Computed values

At the PBEsol on HSE06 geometries level, S on O's site in MgO in Fm-3m (charge +1, spin 1/2, about D2h symmetry, nucleus: Mg with 6 O at 2.10 to 2.11 Å, 3.63 Å from the atom with the most spin, mean of 4 alike) (remark: the isotropic part lacks core polarization) shows an isotropic ²⁵Mg hyperfine coupling a of 0.56 MHz and an axial ²⁵Mg hyperfine coupling b (A∥ = a + 2b) of -0.05 MHz.